Computed values

Compound	System	Method	Remark	Principal ⁶¹Ni hyperfine value (smallest in size) [MHz]	Principal ⁶¹Ni hyperfine value (middle in size) [MHz]	Principal ⁶¹Ni hyperfine value (largest in size) [MHz]	Core-polarization part of the isotropic ⁶¹Ni hyperfine coupling [MHz]
4H-SiC	Ni_Si, 4H polytype, charge +1, spin 1/2, on the hexagonal site of Si, about Cs symmetry, nucleus: Ni with 4 C at 1.92 to 1.94 Å, part of the defect and with the most spin	HSE06	transition-metal guests' couplings missed their lab check; much of the isotropic part may be the PAW potential's error; the orbital term is left out, and may be large	-49.9	66.0	86.8	62.0
alpha-GaN	Ni_Ga, charge -1, spin 1, about C1 symmetry, nucleus: Ni with 4 N at 2.01 to 2.03 Å, part of the defect and with the most spin	HSE06	transition-metal guests' couplings missed their lab check; much of the isotropic part may be the PAW potential's error; the orbital term is left out, and may be large	29.2	44.8	75.5	83.3
β-Ga2O3	Ni_Ga, charge -1, spin 1, on the Ga site with 6 O at a mean 2.00 Å, about Cs symmetry, nucleus: Ni with 6 O at 2.01 to 2.14 Å, part of the defect and with the most spin	HSE06	transition-metal guests' couplings missed their lab check; much of the isotropic part may be the PAW potential's error; the orbital term is left out, and may be large	65.6	73.0	81.1	87.0